{"compound": "N2NbZr", "space_group": "#227", "method": "r2SCAN meta-GGA", "average DOS within approximately ±0.4 eV of the Fermi level [states/eV per atom]": 0.349}